DFT results

Q: What does r²SCAN give for CoBO₃ (No. 167)?
A: The shear modulus is 162 GPa and the Young's modulus is 397 GPa.

Task: estimate the r2SCAN+rVV10 result for Tl2HgBr4 (Fd-3m).
Answer: shear modulus 2 GPa and Young's modulus 6 GPa

Task: estimate the r²SCAN result for VNbB₃ (No. 63).
Answer: shear modulus 231.8 GPa and Young's modulus 550 GPa

Q: What does r²SCAN give for NaCu2GeO4 (I-42m)?
A: The shear modulus is 43 GPa and the Young's modulus is 114 GPa.

Task: estimate the r²SCAN result for common salt.
Answer: shear modulus 17.1 GPa and Young's modulus 43 GPa
Measurements on it find a shear modulus of 15 GPa (halite) and a Young's modulus of 40 GPa (rock salt).

Task: estimate the r²SCAN result for AuPd₂EuSb (No. 129).
Answer: shear modulus 32 GPa and Young's modulus 85 GPa

Q: What does PBE give for Pd₂MgEu (No. 194)?
A: The shear modulus is 26 GPa and the Young's modulus is 69 GPa.

Task: estimate the r²SCAN result for scheelite strontium tungsten oxide.
Answer: shear modulus 36 GPa and Young's modulus 92 GPa